Calculated properties

ZrTa3C4 (I4/mmm, #139), neutral antisite Zr on the Ta sublattice (site 2 of 2), vs. pure elements, 40 atoms/cell
functional: PET-MAD-S 1.6 (machine-learned potential)
ΔE_f: -0.83 eV

V8Ni (I4/mmm, #139), neutral O in an interstitial position, V-rich environment, 27 atoms per supercell
functional: r²SCAN
ΔE_f: -3.81 eV

Zr6TiBi2 (P31m, #157), neutral antisite Zr on the Bi sublattice, vs. pure elements, 27 atoms/cell
functional: HSE
remark: doubtful: it includes the strain energy of another functional's geometry
ΔE_f: 2.94 eV

VNi6Si (P4/mmm), neutral Ni-on-Si antisite, 32-atom cell, from the pure elements
functional: GGA-PBEsol
ΔE_f: 1.69 eV

W3B (Cmcm), neutral W vacancy (11-fold site), 24-atom cell, B-rich
functional: GGA-PBEsol
ΔE_f: 3.00 eV

MoPt3 (P4/mmm, #123), neutral antisite Pt on the Mo sublattice, Mo-rich environment, 36 atoms per supercell
functional: r²SCAN
remark: doubtful
ΔE_f: 1.02 eV

Ac2CoSnO6 (C2/m, #12), neutral O vacancy (5-fold site), vs. pure elements, 30 atoms/cell
functional: HSE
remark: not the ground state; doubtful: it includes the strain energy of another functional's geometry
ΔE_f: 4.52 eV

La2MnRh4Ge3 (P-4m2), neutral Mn-on-La antisite, 30-atom cell, from the pure elements
functional: r2SCAN+rVV10
remark: not the ground state; doubtful: it includes the strain energy of another functional's geometry
ΔE_f: 3.13 eV

Rb2SeF4Br2 (I4/mmm), neutral Se vacancy, 36-atom cell, from the pure elements
functional: r2SCAN+D3(BJ)-ATM
ΔE_f: 3.72 eV

La3Y3ScSe8 (R-3m, #166), neutral antisite Y on the La sublattice, vs. pure elements, 30 atoms/cell
functional: GGA-PBEsol
ΔE_f: 0.34 eV

Ti4AuAg (P4/mmm, #123), neutral antisite Au on the Ti sublattice (next to 4 Au and 8 Ti), vs. pure elements, 24 atoms/cell
functional: GGA-PBEsol
ΔE_f: 0.31 eV

PtSeTe (P-3m1, #164), neutral antisite Te on the Pt sublattice (next to 3 Se and 3 Te), vs. pure elements, 36 atoms/cell
functional: HSE06+D3(BJ)
remark: doubtful: it includes the strain energy of another functional's geometry
ΔE_f: 1.66 eV

Ta3W2Fe (P4/mmm, #123), neutral W vacancy, vs. pure elements, 24 atoms/cell
functional: vdW-DF-cx
remark: doubtful: it includes the strain energy of another functional's geometry
ΔE_f: 3.23 eV

NaSr2RuO6 (P21/c), neutral Na-on-Sr antisite, 40-atom cell, from the pure elements
functional: GGA-PBEsol
remark: doubtful
ΔE_f: 4.05 eV

ZnAl (P4/nmm, #129), neutral O in an interstitial position, Al-rich environment, 32 atoms per supercell
functional: r²SCAN
remark: doubtful
ΔE_f: -3.66 eV

Ca3LaSn12 (P4/mmm, #123), neutral N in an interstitial position, vs. pure elements, 32 atoms/cell
functional: r²SCAN
ΔE_f: 0.87 eV